Re replacing Zn (Re_Zn) in zincblende ZnTe (1 of 16 replaced) was studied in DFT-r2SCAN, where its total spin magnetic moment of the cell equals 1 μ_B and its highest spin magnetic moment among all atomic sites equals 0.604 μ_B.
Within r2SCAN+rVV10, a neutral missing Ca atom (v_Ca) in rhombohedral LiCaCl3 (#161) (40-atom supercell) is found to have a total spin magnetic moment of the cell of 2 μ_B and a highest spin magnetic moment among all atomic sites of 0.245 μ_B.
Mn replacing Ag (Mn_Ag) (site 1 of 2) in tetragonal BeAg2SiSe4 (#82) (25% Mn doping) was studied in DFT-PBEsol, where its total spin magnetic moment of the cell equals 4.042 μ_B and its highest spin magnetic moment among all atomic sites equals 3.725 μ_B.
Within DFT-r2SCAN, neutral interstitial Br (Br_i) in cubic Fr2LaAgBr6 (#225) (40-atom supercell) is found to have a total spin magnetic moment of the cell of 1 μ_B and a highest spin magnetic moment among all atomic sites of 0.322 μ_B.
Within r2SCAN+rVV10, Al substituting for Mn (8-fold site) in La3Mn2Sb3O14 (R-3m) (1 in 4) (remark: doubtful: the moment doesn't fit the electron count, so bands are partly filled on this k-mesh) is found to have a total spin magnetic moment of the cell of 14.37 μ_B and a highest spin magnetic moment among all atomic sites of 4.390 μ_B.
A neutral missing F atom (Va_F) in cubic Rb2VMnF6 (#225) (30-atom supercell) was studied in DFT-r2SCAN, where its total spin magnetic moment of the cell equals 5 μ_B and its highest spin magnetic moment among all atomic sites equals 4.594 μ_B.
Zn replacing Fe (Zn_Fe) in cubic NbFe2 (#227) (1 of 16 replaced) was studied in DFT-HSE06 (remark: doubtful), where its total spin magnetic moment of the cell equals 33.5 μ_B.
Pd replacing Fe (Pd_Fe) in rhombohedral BiFeO3 (#161) (1 of 6 replaced) was studied in DFT-PBEsol, where its total spin magnetic moment of the cell equals 4 μ_B and its highest spin magnetic moment among all atomic sites equals 3.528 μ_B.
A neutral Sb vacancy (site 3 of 3) in In8P3As2Sb3 (Cm) (48-atom cell) was studied in AM05 (remark: doubtful), where its total spin magnetic moment of the cell equals 0.124 μ_B and its highest spin magnetic moment among all atomic sites equals 0.014 μ_B.
Neutral He in an interstitial position (He_i) in monoclinic K2CrOF5 (#15) (36-atom supercell) was studied in DFT-PBEsol, where its total spin magnetic moment of the cell equals 4 μ_B and its highest spin magnetic moment among all atomic sites equals 0.836 μ_B.
Within DFT-r2SCAN, Ti replacing U (Ti_U) in tetragonal LiCaUF8 (#82) (1 of 4 replaced) is found to have a total spin magnetic moment of the cell of 2 μ_B and a highest spin magnetic moment among all atomic sites of 0.768 μ_B.
Fe replacing Co (Fe_Co) in rhombohedral Sr3CoPtO6 (#167) (1 of 4 replaced) was studied in DFT-PBEsol, where its total spin magnetic moment of the cell equals 13 μ_B.
Ti replacing vanadium (Ti_V) (next to 3 F and 3 O) in orthorhombic V4O3F5 (#44) (1 of 12 replaced) was studied in r2SCAN+D3(BJ), where its total spin magnetic moment of the cell equals 26 μ_B and its highest spin magnetic moment among all atomic sites equals 2.046 μ_B.
Within OFR2, neutral interstitial Sc (Sc_i) in rhombohedral Sc2S3 (#148) (30-atom supercell) (remark: doubtful) is found to have a total spin magnetic moment of the cell of 0.125 μ_B and a highest spin magnetic moment among all atomic sites of 0.039 μ_B.
S substituting for Cl (site 2 of 2) in Ti2HgCl4 (P-1) (1 in 16) was studied in HISS, where its total spin magnetic moment of the cell equals 1 μ_B and its highest spin magnetic moment among all atomic sites equals 1.487 μ_B.
Within r2SCAN+rVV10, Pb substituting for Al in Y2InAlN4 (Pm) (1 in 4) is found to have a total spin magnetic moment of the cell of 0.926 μ_B and a highest spin magnetic moment among all atomic sites of 0.232 μ_B.